Calculated properties

SiO$_2$(101) (α-cristobalite, single SiOH: 4.9 nm⁻²), surface O atom (bonded to H and Si, and to V of the adsorbate; donating an H bond to O; 0.3 Å below the adsorbate-free surface's top heavy atom) beside intact adsorbed VOCl3, coverage 0.61 × 10¹⁴ cm⁻²
functional: r2SCAN on r2SCAN+rVV10 geometries
O Bader charge (ground state): -1.48 e
Bader atomic charge q(O) in the core-hole final state, hole charge counted: -0.93 e